HSE06 predicts that K2Sr3Si8 (potassium strontium silicide) (R-3m, rhombohedral) has a calculated band gap of 1.7 eV.